{"formula": "Rb2SiBr4", "sg": "P21/m", "xc": "r2SCAN", "shear modulus [GPa]": 5, "Young's modulus [GPa]": 14}
{"formula": "AcAsS", "sg": "C2/m", "xc": "r2SCAN", "shear modulus [GPa]": 39, "Young's modulus [GPa]": 99}
{"formula": "TlBH4", "sg": "F-43m", "xc": "r2SCAN+rVV10", "shear modulus [GPa]": 8, "Young's modulus [GPa]": 22}
{"formula": "Pr2TeSe2", "sg": "I-42d", "xc": "r2SCAN+rVV10", "shear modulus [GPa]": 33, "Young's modulus [GPa]": 83}